Simulation summary

crystal  space group  functional  mean atomic volume [Å³ per atom]
CsRb5Bi2  P3m1  r²SCAN+rVV10  51.2
LaFe2GeN  Cmcm  r2SCAN  15.5
RbTl2In3Cl6  C2/m  r²SCAN+rVV10  32.4
GaLiO4Sn  Imma, #74  r2SCAN  11.2
Cs2La2S3Te  P3m1, #156  r²SCAN+rVV10  34.5
BiC2SbY4  P-6m2, #187  r2SCAN  22.5
AgBa8In2  C2/m, #12  r2SCAN  46.2
Au2CaMg5  Immm, #71  r2SCAN  22.6
CrNi2Se4  P-1, #2  r2SCAN  18.3
K2SSeTl  P21/m, #11  r²SCAN+rVV10  31.4
IrNTi3  Cmcm, #63  r2SCAN  13.4
Ni7Ti  P-6m2, #187  r2SCAN  11.0
CuGaLaO5Sr  Cm, #8  r²SCAN+U  13.6
O6Pt2Sc  P-31m, #162  r2SCAN  11.4
V12Co  R-3m  r2SCAN  13.5
Ca3Mn2CmO8  P4mm  r²SCAN+U  12.1
K3S6ScZr2  C2/m, #12  r2SCAN  22.7
Al4CuPtSr2  Amm2, #38  r2SCAN  22.0
La2NiRh2  Immm, #71  r2SCAN  20.7
CSc2Si2Y2  I4/mmm, #139  r2SCAN  20.6
FeO6Ra2Ta  Fm-3m, #225  r²SCAN+U  13.9
Ag2BaNb2O7  Imm2, #44  r2SCAN  14.4
CrO12Pu3Tl2  C2/m, #12  r2SCAN  16.9
PdTeTl  C2/m, #12  r²SCAN+rVV10  26.7